Simulation summary

PtSSe, two-dimensional (2D) nanosheet, bilayer, 0° twist, Se atop Se
functional: r2SCAN+rVV10
remark: doubtful
ionization potential: 6.26 eV

BiSbS₃, two-dimensional (2D) nanosheet, 2L, θ = 180°, S atop Bi
functional: PBE+D3(BJ)
remark: doubtful
ionization potential: 5.92 eV

WSe2, sheet, two layers, parallel, Se over W
functional: LDA
remark: doubtful
ionization potential: 5.31 eV

GaInSe₂, two-dimensional (2D) nanosheet, 180°-twisted bilayer, Se-on-Se stacking
functional: PBE+D3(BJ)
remark: doubtful
ionization potential: 5.49 eV

HgGeSe₂, two-dimensional (2D) nanosheet, bilayer, 0° twist, Se atop Se
functional: r²SCAN
remark: doubtful
ionization potential: 5.76 eV

tin(IV) sulfide, two-dimensional (2D) nanosheet, 180°-twisted bilayer, S-on-S stacking
functional: HSEsol
ionization potential: 7.37 eV

WSTe, two-dimensional (2D) nanosheet, 2L, θ = 180°, S atop W
functional: LDA
remark: doubtful
ionization potential: 3.45 eV

platinum(IV) oxide, two-dimensional (2D) nanosheet, 180°-twisted bilayer, O-on-O stacking
functional: rSCAN
ionization potential: 7.38 eV

tungsten telluride, two-dimensional (2D) nanosheet
functional: rev-vdW-DF2
ionization potential: 4.91 eV

tungsten disulphide, two-dimensional (2D) nanosheet, bilayer, 0° twist, S atop S
functional: PBE
ionization potential: 5.49 eV

GaTe, sheet
functional: PBE+D3(BJ)
ionization potential: 5.33 eV

InGaTe2, sheet, two layers, turned 180°, Te over Te
functional: PBE+D3
remark: doubtful
ionization potential: 5.20 eV

MoS2, sheet, two layers, parallel, S over Mo
functional: WC
remark: doubtful
ionization potential: 5.46 eV

BiSbSe₃, two-dimensional (2D) nanosheet, 180°-twisted bilayer, Se-on-Se stacking
functional: HSE06
remark: doubtful
ionization potential: 5.86 eV

bismuth(III) telluride, two-dimensional (2D) nanosheet, two monolayers in the same orientation, tellurium above bismuth
functional: rSCAN
ionization potential: 5.23 eV

MoSe2, sheet, two layers, turned 180°, Se over Se
functional: PBE+D2
ionization potential: 5.30 eV

In₂SeS, two-dimensional (2D) nanosheet
functional: HSE06@PBE
remark: doubtful
ionization potential: 6.78 eV

hafnium diselenide, two-dimensional (2D) nanosheet, 2L, θ = 180°, Se atop Hf
functional: optB86b-vdW
ionization potential: 6.23 eV

platinum diselenide, two-dimensional (2D) nanosheet, double layer, interlayer rotation 180°, Se over a subsurface Se site
functional: HSE06
remark: doubtful
ionization potential: 5.39 eV

InGaSSe, sheet, two layers, parallel, S over Se
functional: r2SCAN+D3(BJ)
remark: doubtful
ionization potential: 5.59 eV

titanium(IV) sulfide, two-dimensional (2D) nanosheet, 2L, θ = 180°, S atop Ti
functional: r²SCAN
remark: doubtful
ionization potential: 5.94 eV

Bi₂Te₂Se, two-dimensional (2D) nanosheet, 180°-twisted bilayer, Te-on-Te stacking
functional: revPBE+D3(BJ)
ionization potential: 5.09 eV

CoBr2, sheet, two layers, parallel, Br over Br
functional: rev-vdW-DF2
ionization potential: 6.04 eV

WSeTe, two-dimensional (2D) nanosheet
functional: PBE+D3(BJ)
remark: doubtful
ionization potential: 5.25 eV

HfSTe, two-dimensional (2D) nanosheet, two monolayers in the same orientation, sulfur above hafnium
functional: PBE+D3(BJ)
ionization potential: 5.23 eV

CaCl2, sheet, two layers, parallel, Cl over Cl
functional: optB88-vdW
ionization potential: 8.17 eV

Sb2Se2Te, sheet, two layers, turned 180°, Se over Sb
functional: PBE+D3(BJ)
remark: doubtful
ionization potential: 4.57 eV

Ga₂SeS, two-dimensional (2D) nanosheet, two monolayers in the same orientation, selenium above gallium
functional: r²SCAN
remark: doubtful
ionization potential: 6.18 eV

InSe, sheet, two layers, turned 180°, Se over a hollow
functional: PBEsol+D3(BJ)
ionization potential: 5.45 eV

Bi₂Se₂Te, two-dimensional (2D) nanosheet, 2L, θ = 180°, Se atop Te
functional: vdW-DF-cx
ionization potential: 5.63 eV

indium sulphide, two-dimensional (2D) nanosheet, 180°-twisted bilayer, S-on-S stacking
functional: PBE+D3(BJ)
ionization potential: 6.81 eV

Sb2Se3, sheet, two layers, turned 180°, Se over Se
functional: PBE0@PBE
ionization potential: 5.63 eV